Task: estimate the LAK on r2SCAN geometries result for an O atom (bonded to 1 In, 1 Ga and 2 Zn; 3.66 Å from the defect) at interstitial H (charge -1; as H on metal; nearest metals Zn at 1.8 Å, In at 1.9 Å, Zn at 2.5 Å, Ga at 2.8 Å and In at 3.1 Å) in a-InGaZnO4 at a low density of 5.53 g/cm³ (remark: such values missed their lab check; a learned potential made the glass; usually not the lowest form at this charge).
Answer: ¹⁷O C_Q 3.39 MHz